| Compound | Symmetry | Case | Theory | Remark | Result |
|---|---|---|---|---|---|
| CaMnSn | P4/nmm | - | r2SCAN | not the ground state | electronic density of states near the Fermi level (within about 0.2 eV) 0.546 states/eV per atom; electron spin polarization in an energy window around EF -50.60 %; highest spin moment of any atom 4.337 μB |
| W4Ru | I4/mmm | - | BEEF-vdW | - | mean atomic volume 15.9 Å³/atom |
| CdZn5SSe5 | Cm | +1.2% shear strain between [001] and [010] | PBEsol | without LO-TO splitting | highest Γ-point phonon frequency 307 cm^-1 |
| Pd2PtAl | P4/mmm | - | LDA | - | elastic stiffness coefficient c13 206.6 GPa; elastic stiffness coefficient c33 270.4 GPa; elastic stiffness coefficient c44 108.0 GPa; Hill-averaged Poisson ratio 0.359; longitudinal sound speed in the polycrystalline material 4.982 km/s; polycrystalline transverse sound velocity 2.339 km/s |
| La2InSn3Al4 | Amm2 | - | PBEsol | - | mean atomic volume 24.2 Å³/atom |
| wurtzite indium monophosphide | - | uniaxial [1-100] strain of +1.5% | GFN1-xTB (tight binding) | - | softest optical mode frequency at q = 0 (negative if unstable) 46.25 cm^-1 |
| Sr5MgS6 | C2/m | uniaxial [010] strain of +1.2% | HSE06 | without LO-TO splitting | highest Γ-point phonon frequency 263 cm^-1 |
| In5NAs3Sb | R3m | at 1 GPa | r2SCAN | without LO-TO splitting | highest Γ-point phonon frequency 513 cm^-1 |